DFT results

At the HSE06 level, Al2TlF7 (Cmcm, orthorhombic) shows a theoretical direct gap Eg^dir of 5.28 eV.

According to HSEsol, PdCs2Br2Cl3 (I4/mmm, tetragonal) has a theoretical direct gap Eg^dir of 1.20 eV, a mass density of 3.91 g/cc and an energy above the convex hull of competing phases of 15 meV atom⁻¹.